When FeMnNi3Pd3 in C2/m, No. 12 is calculated with GGA-PBEsol, the net magnetic moment is 1.21 μB/atom. We ran DFT-LDA on SrAg2Si2 in I4/mmm (+1% biaxial strain in the (001) plane) and found that its density of states within about 0.2 eV of the Fermi level is 0.312 states/eV per atom. When Sc4PdCo3 in R-3m is calculated with MACE-MPA-0 (machine-learned potential), the elastic constant C44 is 57.49 GPa, the Poisson's ratio (Hill average) is 0.313, the longitudinal speed of sound in a polycrystal is 5.547 km/s, the transverse speed of sound in a polycrystal is 2.895 km/s and the elastic Debye temperature is 383.4 K. We ran GGA-PBEsol on AgIn3P2Te2 in P-4m2, No. 115 and found that its lattice constant a is 4.297 Å, its lattice constant c is 12.49 Å, its density is 5.541 g/cm³ and its mean distance to the nearest neighbour is 2.623 Å. We ran HSE on Sn5Pb4Si3 in P3m1 and found that its calculated band gap is 0.00 eV. When a sheet of HfZrTi2Se8 is calculated with N12-SX, the calculated band gap is 0.61 eV. We ran r2SCAN+D3(BJ) on C10H8BrN3O2 in P21/m, No. 11 and found that its hole mass (harmonic mean over directions) is 4.796 m_e. We ran r²SCAN on Ga5AlN3As3 in P3m1 (-1.2% biaxial strain in the (0001) plane) and found that its lattice constant a is 3.526 Å, its lattice constant c is 18.09 Å, its density is 5.477 g/cm³, its mean distance to the nearest neighbour is 2.085 Å, its shortest distance from N to its first shell of neighbours is 1.954 Å and its longest distance from N to its first shell of neighbours is 2.103 Å. We ran SevenNet-0 (machine-learned potential) on OSnZn3 in Pm-3m, No. 221 (remark: doubtful: the cell is unstable against strain in DFT) and found that its bulk modulus is 57 GPa. We ran PBEsol+DMFT on CoMo4Ti in C2/m, No. 12 and found that its calculated band gap is 0.00 eV. When BaF6Os in R-3m, No. 166 (at 10 GPa) is calculated with DFT-LDA, the net magnetic moment is 0.25 μB/atom. When CuRh8 in I4/mmm, No. 139 is calculated with GGA-PBEsol, the volume is 13.4 Å³/atom. We ran MACE-MPA-0 (machine-learned potential) on MnRuRhGe in F-43m (-3% biaxial strain in the (001) plane) and found that its volume is 13.7 Å³/atom. When wurtzite indium(III) antimonide (+2.4% uniaxial strain along [0001]) is calculated with HSE12s (remark: doubtful: the k-mesh, or the interpolation on it, may be too coarse), the energy relative to the unstrained cell is 5.637 meV/atom and the uniaxial stress, positive in tension is 2.334 GPa. We ran optB88-vdW on AlCdF5 in Immm, No. 71 (remark: doubtful: it includes the strain energy of another functional's geometry) and found that its formation energy is -3.15 eV/atom. When Se2Te2Y3 in C2/m, No. 12 is calculated with HSE, the formation energy is -1.91 eV/atom. We ran PET-OMat-S (machine-learned potential) on C3SiTi8 in R-3m, No. 166 (remark: without LO-TO splitting) and found that its highest zone-center phonon frequency is 636 cm-1. We ran optB88-vdW on CsCl-type GaRh and found that its bulk modulus is 163 GPa. When double perovskite MoO6Sr2Ti in Fm-3m, No. 225 is calculated with WC, the density of states within about 0.2 eV of the Fermi level is 0.315 states/eV per atom. When AgCd4Cu3Hf4Mg4 in P-43m, No. 215 is calculated with GGA-PBEsol, the formation energy is -0.04 eV/atom. We ran vdW-DF-cx on AlMgNi2 in Fm-3m, No. 225 and found that its density of states within about 0.2 eV of the Fermi level is 0.556 states/eV per atom, its mean Fermi velocity is 5.885 10⁵ m/s and its energy relative to the P4/mmm structure is 18.76 meV/atom. We ran GGA-PBEsol on IrPdPt2Si4 in Pm, No. 6 (-2.4% uniaxial strain along [001]) and found that its lattice constant a is 5.502 Å, its lattice constant b is 3.611 Å, its lattice constant c is 5.830 Å, its density is 11.49 g/cm³, its mean distance to the nearest neighbour is 2.405 Å and its shortest distance from Ir to its first shell of neighbours is 2.395 Å. When As3B4GaP2 in R3m, No. 160 is calculated with PET-OMat-S (machine-learned potential), the elastic constant C44 is 64.40 GPa, the Poisson's ratio (Hill average) is 0.240, the Vickers hardness (empirical estimate) is 10.85 GPa, the longitudinal speed of sound in a polycrystal is 6.799 km/s, the transverse speed of sound in a polycrystal is 3.974 km/s and the elastic Debye temperature is 537.0 K. We ran HSE on wurtzite gallium(III) arsenide (-1.5% biaxial strain in the (11-20) plane) (remark: doubtful: two programs disagree under PBEsol) and found that its mean electron effective mass is 0.15 m_e. Experiment gives unstrained GaAs (zincblende, F-43m) an electron mass of 0.07 m_e. When Ga4Pt2Zn3 in C2/m, No. 12 is calculated with PET-OMat-S (machine-learned potential), the formation energy is -0.29 eV/atom. When Ga2LaZn in Cmcm, No. 63 is calculated with MACE-MPA-0 (machine-learned potential), the lowest optical phonon at the zone centre (negative if imaginary) is 44.30 cm⁻¹. We ran r2SCAN+rVV10 on FeBr3 in R-3 (at 2 GPa) and found that its lattice constant a is 6.281 Å, its lattice constant c is 17.50 Å, its density is 4.924 g/cm³, its mean distance to the nearest neighbour is 2.516 Å, its shortest distance from Fe to its first shell of neighbours is 2.516 Å and its longest distance from Fe to its first shell of neighbours is 2.519 Å. As measured, FeBr3 (hexagonal, R-3) at ambient pressure has a density of 4.5 g/cm³. As measured, FeBr3 (α-TiCl3 type, R-3) at ambient pressure has a = 6.42, c = 18.4 Å (X-ray diffraction). We ran r²SCAN on ordered HgGa1.5Al0.5In in Immm, No. 71 and found that its formation energy is 0.12 eV/atom. We ran TPSS on ordered In0.6Sc0.4N in C2/m, No. 12 and found that its calculated band gap is 1.34 eV. When GaS2Se4Y3 in P1, No. 1 (+3.6% biaxial strain in the (001) plane) is calculated with r²SCAN, the volume is 26.1 Å³/atom. When Ag3HfTi in P4mm, No. 99 (on the lattice of HfTiCu3) is calculated with PBEsol+DMFT, the largest lasting moment of a d shell in the paramagnet is 0.440 μB, the largest instantaneous moment of a d shell is 1.723 μB and the mass enhancement of the quasiparticles is 1.312. When BaO6PbTi2 in Amm2, No. 38 (at 5 GPa) is calculated with GGA-PBEsol, the volume is 12.1 Å³/atom.